compound, space group, case, functional, remark, result, lab value
CsBiF4, P4/mmm, -, SCAN, -, volume 18.7 Å³/atom, -
TeSe2, C2/m, -, rVV10, -, volume 28.5 Å³/atom, -
Nb2TiBaO8, P-3m1, -, PET-OMAD-S (machine-learned potential), -, bulk modulus 70 GPa, -
GaLiSeS, I212121, (001)-plane biaxial strain: +0.75%, HSEsol, without LO-TO splitting, top optical phonon 366 cm-1, -
Ga2VTa, Amm2, (001)-plane biaxial strain: -0.8%, r2SCAN, -, volume 15.2 Å³/atom, -
LiGaTe2, P-4m2, -, PBEsol+SOC, -, calculated band gap 0.36 eV, "LiGaTe2 (chalcopyrite, I-42d): band gap 2.41 eV (single crystal, 298 K)"
ordered ZnS0.2Te0.8, Imm2, -, HSE06, -, calculated smallest direct gap 1.948 eV, -
ordered GaP0.2As0.2Sb0.6, R3m, -, PBEsol, -, shear modulus (Hill average) 33.03 GPa; Young's modulus (Hill average) 83.38 GPa; elastic constant C11 104.9 GPa; elastic constant C12 39.21 GPa; elastic constant C13 29.24 GPa; elastic constant C33 120.7 GPa, -
W3Cr5, P4/mmm, -, r2SCAN+rVV10, -, density of states within about 0.2 eV of the Fermi level 0.561 states/eV per atom, -
Co2RuNb, P4/mmm, under +4.5% shear between [001] and [110], PET-MAD-S 1.6 (machine-learned potential), -, lowest optical phonon at the zone centre (negative if imaginary) 143.1 cm⁻¹, -
LiCo2GaS4, I-42m, -, PBEsol, -, shear modulus (Hill average) 26.21 GPa; Young's modulus (Hill average) 69.09 GPa; largest spin moment on one atom 1.601 μB; Poisson's ratio (Hill average) 0.318; longitudinal speed of sound in a polycrystal 5.081 km/s; transverse speed of sound in a polycrystal 2.624 km/s, -
ZrSc3, P-6m2, -, PBEsol, -, "resistivity times mean free path, ρλ (in the basal plane) 12.79 10⁻¹⁶ Ω m²; resistivity times mean free path, ρλ (along c) 6.724 10⁻¹⁶ Ω m²", -